Calculated properties

Task: estimate the HSE06+D3(BJ) result for C2H3AuClN (space group #11) (under 1 GPa).
Answer: calculated smallest direct gap 4.551 eV

Task: estimate the r²SCAN result for Sc2Bi2TeSe (space group #99) (+2% (100) biaxial strain).
Answer: c lattice constant 8.906 Å, mass per unit volume 7.395 g/cm3, avg. NN distance rNN 2.917 Å, shortest Te–neighbor distance in the first coordination shell 2.901 Å, maximum distance from Te to its first-shell neighbors 3.073 Å and lattice strain Δd/d0 of the (100) planes -2.071 %

In the lab, S (Fddd) at ambient pressure shows a band gap of 2.65 eV (direct).
Q: What does HSE06+D3 give for rhombohedral S (space group #148) (under 0.5 GPa)?
A: The calculated E_gap is 3.3 eV.

Q: What does OFR2 give for La2AsSb (space group #123) (remark: doubtful: it includes the strain energy of another functional's geometry)?
A: The energy per atom referenced to the R-3m atomic arrangement is 30.75 meV per atom.

Task: estimate the HSE06 result for Ni2CoSn (space group #216).
Answer: magnetic moment 0.7 μB/atom

Q: What does r²SCAN give for Hf3ZrSb2As2 (space group #164) (-1.5% (10-10) biaxial strain)?
A: The E(ε) − E(0) is 5.876 meV per atom and the mean in-plane normal stress in the tension-positive convention is -2.860 GPa.

Q: What does rVV10 give for HgSnSeTe (space group #123)?
A: The formation energy per atom is -0.2 eV per atom.

Task: estimate the HSE06 result for Sr2BiI (space group #123) (keeping the Ca2BiI lattice).
Answer: mean density of states in a window of roughly ±0.2 eV centred on EF 0.068 states/eV per atom

Q: What does r²SCAN+D3(BJ) give for As4Te5 (space group #11) (under 1.5 GPa)?
A: The volume per atom is 30 Å3/atom.

Task: estimate the SOGGA11 result for HfZrTiPtS8 (space group #10) (remark: doubtful: it includes the strain energy of another functional's geometry).
Answer: formation energy per atom -1.1 eV per atom

Task: estimate the HSEsol result for Zr3TiSe8 (space group #166) (under 1 GPa).
Answer: calculated smallest direct gap 0.417 eV

Task: estimate the MACE-MPA-0 (machine-learned potential) result for ScTiP2 (space group #166) (keeping the ScHfP2 lattice).
Answer: bulk elastic modulus 71 GPa